Relaxed structures from a DFT study of ZnO (P63mc); wurtzite structure, under a constant hydrostatic pressure of 4 GPa, in tension along [0001]

They can include metastable forms, forms that only their symmetry keeps from distorting, and reference structures, such as a clean host or a free molecule. Many lattices were held, and may come from another functional.

The crystal (ZnO), relaxed in r2SCAN with its tensile strain held at 1% and its other strains free, under a hydrostatic pressure of 4 GPa:
{"group": "P6_3mc", "cell": {"a": 3.202, "c": 5.223}, "sites": [["O", "2b", "1/3", "2/3", 0.3767], ["Zn", "2b", "1/3", "2/3", 0.0003]]}

The crystal (ZnO), relaxed in r2SCAN with its tensile strain held at 2.5% and its other strains free, under a hydrostatic pressure of 4 GPa:
{"group": "P6_3mc", "cell": {"a": 3.185, "c": 5.301}, "sites": [["O", "2b", "1/3", "2/3", 0.3741], ["Zn", "2b", "1/3", "2/3", 0.0029]]}

The crystal (ZnO), relaxed in r2SCAN with its tensile strain held at 5% and its other strains free, under a hydrostatic pressure of 4 GPa:
{"group": "P6_3mc", "cell": {"a": 3.157, "c": 5.43}, "sites": [["O", "2b", "1/3", "2/3", 0.3702], ["Zn", "2b", "1/3", "2/3", 0.0068]]}

The crystal (ZnO), relaxed in r2SCAN with its tensile strain held at 7.5% and its other strains free, under a hydrostatic pressure of 4 GPa:
{"group": "P6_3mc", "cell": {"a": 3.131, "c": 5.559}, "sites": [["O", "2b", "1/3", "2/3", 0.367], ["Zn", "2b", "1/3", "2/3", 0.01]]}

The crystal (ZnO), relaxed in r2SCAN with its tensile strain held at 10% and its other strains free, under a hydrostatic pressure of 4 GPa:
{"group": "P6_3mc", "cell": {"a": 3.109, "c": 5.689}, "sites": [["O", "2b", "1/3", "2/3", 0.3649], ["Zn", "2b", "1/3", "2/3", 0.0121]]}

The crystal (ZnO), relaxed in r2SCAN with its tensile strain held at 12.5% and its other strains free, under a hydrostatic pressure of 4 GPa:
{"group": "P6_3mc", "cell": {"a": 3.086, "c": 5.818}, "sites": [["O", "2b", "1/3", "2/3", 0.3628], ["Zn", "2b", "1/3", "2/3", 0.0142]]}

The crystal (ZnO), relaxed in r2SCAN with its tensile strain held at 15% and its other strains free, under a hydrostatic pressure of 4 GPa:
{"group": "P6_3mc", "cell": {"a": 3.071, "c": 5.947}, "sites": [["O", "2b", "1/3", "2/3", 0.3621], ["Zn", "2b", "1/3", "2/3", 0.0149]]}

The crystal (ZnO), relaxed in r2SCAN with its tensile strain held at 17.5% and its other strains free, under a hydrostatic pressure of 4 GPa:
{"group": "P6_3mc", "cell": {"a": 3.06, "c": 6.077}, "sites": [["O", "2b", "1/3", "2/3", 0.3622], ["Zn", "2b", "1/3", "2/3", 0.0148]]}

The crystal (ZnO), relaxed in r2SCAN with its tensile strain held at 18.75% and its other strains free, under a hydrostatic pressure of 4 GPa:
{"group": "P6_3mc", "cell": {"a": 3.062, "c": 6.141}, "sites": [["O", "2b", "1/3", "2/3", 0.364], ["Zn", "2b", "1/3", "2/3", 0.013]]}

The crystal (ZnO), relaxed in r2SCAN with its tensile strain held at 22.5% and its other strains free, under a hydrostatic pressure of 4 GPa:
{"group": "P6_3mc", "cell": {"a": 3.228, "c": 6.335}, "sites": [["O", "2b", "1/3", "2/3", 0.4212], ["Zn", "2b", "1/3", "2/3", 0.9558]]}

The crystal (ZnO), relaxed in r2SCAN with its tensile strain held at 21.25% and its other strains free, under a hydrostatic pressure of 4 GPa:
{"group": "P6_3mc", "cell": {"a": 3.077, "c": 6.271}, "sites": [["O", "2b", "1/3", "2/3", 0.3701], ["Zn", "2b", "1/3", "2/3", 0.0069]]}

The crystal (ZnO), relaxed in r2SCAN with its tensile strain held at 20% and its other strains free, under a hydrostatic pressure of 4 GPa:
{"group": "P6_3mc", "cell": {"a": 3.066, "c": 6.206}, "sites": [["O", "2b", "1/3", "2/3", 0.3661], ["Zn", "2b", "1/3", "2/3", 0.0109]]}

The crystal (ZnO), relaxed in PBEsol with its tensile strain held at 1% and its other strains free, under a hydrostatic pressure of 4 GPa:
{"group": "P6_3mc", "cell": {"a": 3.192, "c": 5.223}, "sites": [["O", "2b", "1/3", "2/3", 0.3761], ["Zn", "2b", "1/3", "2/3", 0.0009]]}

The crystal (ZnO), relaxed in PBEsol with its tensile strain held at 2.5% and its other strains free, under a hydrostatic pressure of 4 GPa:
{"group": "P6_3mc", "cell": {"a": 3.175, "c": 5.301}, "sites": [["O", "2b", "1/3", "2/3", 0.3736], ["Zn", "2b", "1/3", "2/3", 0.0034]]}

The crystal (ZnO), relaxed in PBEsol with its tensile strain held at 5% and its other strains free, under a hydrostatic pressure of 4 GPa:
{"group": "P6_3mc", "cell": {"a": 3.147, "c": 5.43}, "sites": [["O", "2b", "1/3", "2/3", 0.3698], ["Zn", "2b", "1/3", "2/3", 0.0072]]}

The crystal (ZnO), relaxed in PBEsol with its tensile strain held at 7.5% and its other strains free, under a hydrostatic pressure of 4 GPa:
{"group": "P6_3mc", "cell": {"a": 3.121, "c": 5.559}, "sites": [["O", "2b", "1/3", "2/3", 0.3666], ["Zn", "2b", "1/3", "2/3", 0.0104]]}

The crystal (ZnO), relaxed in PBEsol with its tensile strain held at 10% and its other strains free, under a hydrostatic pressure of 4 GPa:
{"group": "P6_3mc", "cell": {"a": 3.097, "c": 5.689}, "sites": [["O", "2b", "1/3", "2/3", 0.364], ["Zn", "2b", "1/3", "2/3", 0.013]]}

The crystal (ZnO), relaxed in PBEsol with its tensile strain held at 12.5% and its other strains free, under a hydrostatic pressure of 4 GPa:
{"group": "P6_3mc", "cell": {"a": 3.075, "c": 5.818}, "sites": [["O", "2b", "1/3", "2/3", 0.362], ["Zn", "2b", "1/3", "2/3", 0.015]]}

The crystal (ZnO), relaxed in PBEsol with its tensile strain held at 15% and its other strains free, under a hydrostatic pressure of 4 GPa:
{"group": "P6_3mc", "cell": {"a": 3.058, "c": 5.947}, "sites": [["O", "2b", "1/3", "2/3", 0.3611], ["Zn", "2b", "1/3", "2/3", 0.0159]]}

The crystal (ZnO), relaxed in PBEsol with its tensile strain held at 17.5% and its other strains free, under a hydrostatic pressure of 4 GPa:
{"group": "P6_3mc", "cell": {"a": 3.046, "c": 6.076}, "sites": [["O", "2b", "1/3", "2/3", 0.3612], ["Zn", "2b", "1/3", "2/3", 0.0158]]}

The crystal (ZnO), relaxed in PBEsol with its tensile strain held at 22.5% and its other strains free, under a hydrostatic pressure of 4 GPa:
{"group": "P6_3mc", "cell": {"a": 3.228, "c": 6.335}, "sites": [["O", "2b", "1/3", "2/3", 0.4314], ["Zn", "2b", "1/3", "2/3", 0.9456]]}

The crystal (ZnO), relaxed in PBEsol with its tensile strain held at 21.25% and its other strains free, under a hydrostatic pressure of 4 GPa:
{"group": "P6_3mc", "cell": {"a": 3.068, "c": 6.27}, "sites": [["O", "2b", "1/3", "2/3", 0.3697], ["Zn", "2b", "1/3", "2/3", 0.0073]]}

The crystal (ZnO), relaxed in PBEsol with its tensile strain held at 20% and its other strains free, under a hydrostatic pressure of 4 GPa:
{"group": "P6_3mc", "cell": {"a": 3.049, "c": 6.206}, "sites": [["O", "2b", "1/3", "2/3", 0.3646], ["Zn", "2b", "1/3", "2/3", 0.0124]]}

The crystal (ZnO), relaxed in PBEsol with its tensile strain held at 20.93% and its other strains free, under a hydrostatic pressure of 4 GPa:
{"group": "P6_3mc", "cell": {"a": 3.054, "c": 6.254}, "sites": [["O", "2b", "1/3", "2/3", 0.3667], ["Zn", "2b", "1/3", "2/3", 0.0103]]}

The crystal (ZnO), relaxed in PBEsol with its tensile strain held at 20.62% and its other strains free, under a hydrostatic pressure of 4 GPa:
{"group": "P6_3mc", "cell": {"a": 3.056, "c": 6.238}, "sites": [["O", "2b", "1/3", "2/3", 0.3665], ["Zn", "2b", "1/3", "2/3", 0.0105]]}

The crystal (ZnO), relaxed in RPBE with its tensile strain held at 1% and its other strains free, under a hydrostatic pressure of 4 GPa:
{"group": "P6_3mc", "cell": {"a": 3.275, "c": 5.35}, "sites": [["O", "2b", "1/3", "2/3", 0.3766], ["Zn", "2b", "1/3", "2/3", 0.0004]]}

The crystal (ZnO), relaxed in RPBE with its tensile strain held at 2.5% and its other strains free, under a hydrostatic pressure of 4 GPa:
{"group": "P6_3mc", "cell": {"a": 3.259, "c": 5.43}, "sites": [["O", "2b", "1/3", "2/3", 0.3743], ["Zn", "2b", "1/3", "2/3", 0.0027]]}

The crystal (ZnO), relaxed in RPBE with its tensile strain held at 5% and its other strains free, under a hydrostatic pressure of 4 GPa:
{"group": "P6_3mc", "cell": {"a": 3.234, "c": 5.562}, "sites": [["O", "2b", "1/3", "2/3", 0.371], ["Zn", "2b", "1/3", "2/3", 0.006]]}

The crystal (ZnO), relaxed in RPBE with its tensile strain held at 7.5% and its other strains free, under a hydrostatic pressure of 4 GPa:
{"group": "P6_3mc", "cell": {"a": 3.212, "c": 5.694}, "sites": [["O", "2b", "1/3", "2/3", 0.3686], ["Zn", "2b", "1/3", "2/3", 0.0084]]}

The crystal (ZnO), relaxed in RPBE with its tensile strain held at 10% and its other strains free, under a hydrostatic pressure of 4 GPa:
{"group": "P6_3mc", "cell": {"a": 3.194, "c": 5.827}, "sites": [["O", "2b", "1/3", "2/3", 0.3669], ["Zn", "2b", "1/3", "2/3", 0.0101]]}

The crystal (ZnO), relaxed in RPBE with its tensile strain held at 12.5% and its other strains free, under a hydrostatic pressure of 4 GPa:
{"group": "P6_3mc", "cell": {"a": 3.176, "c": 5.959}, "sites": [["O", "2b", "1/3", "2/3", 0.366], ["Zn", "2b", "1/3", "2/3", 0.011]]}

The crystal (ZnO), relaxed in RPBE with its tensile strain held at 15% and its other strains free, under a hydrostatic pressure of 4 GPa:
{"group": "P6_3mc", "cell": {"a": 3.172, "c": 6.092}, "sites": [["O", "2b", "1/3", "2/3", 0.3679], ["Zn", "2b", "1/3", "2/3", 0.0091]]}

The crystal (ZnO), relaxed in RPBE with its tensile strain held at 17.5% and its other strains free, under a hydrostatic pressure of 4 GPa:
{"group": "P6_3mc", "cell": {"a": 3.188, "c": 6.224}, "sites": [["O", "2b", "1/3", "2/3", 0.3755], ["Zn", "2b", "1/3", "2/3", 0.0015]]}

The crystal (ZnO), relaxed in RPBE with its tensile strain held at 16.88% and its other strains free, under a hydrostatic pressure of 4 GPa:
{"group": "P6_3mc", "cell": {"a": 3.18, "c": 6.191}, "sites": [["O", "2b", "1/3", "2/3", 0.3727], ["Zn", "2b", "1/3", "2/3", 0.0043]]}

The crystal (ZnO), relaxed in RPBE with its tensile strain held at 16.25% and its other strains free, under a hydrostatic pressure of 4 GPa:
{"group": "P6_3mc", "cell": {"a": 3.176, "c": 6.158}, "sites": [["O", "2b", "1/3", "2/3", 0.3706], ["Zn", "2b", "1/3", "2/3", 0.0064]]}

The crystal (ZnO), relaxed in RPBE with its tensile strain held at 15.88% and its other strains free, under a hydrostatic pressure of 4 GPa:
{"group": "P6_3mc", "cell": {"a": 3.175, "c": 6.138}, "sites": [["O", "2b", "1/3", "2/3", 0.3698], ["Zn", "2b", "1/3", "2/3", 0.0072]]}
